Simulation summary

Task: estimate the PW91 result for neutral interstitial oxygen in rutile TiO2 (24-atom cell, O-rich growth conditions).
Answer: defect formation enthalpy ΔHf 1.89 eV